Computed values

ωB97M-V/SMD//B3LYP-D4 gives Si-O bond breaking by H3PO4 + H3O⁺ (aqueous, SiO_xN_y cluster model Si(NH2)2(OH)-OSiH3) (associative mechanism, 3 additional explicit waters, preformed etchant complex at 1 mol/L) (remark: this method missed its lab check) a Gibbs energy of the eighth transition state relative to the separated reactants (Si-O breaks, 25 °C) of -35.2 kJ/mol and a ΔG of the product complex vs. separated reactants (25 °C) of -72.5 kJ mol⁻¹.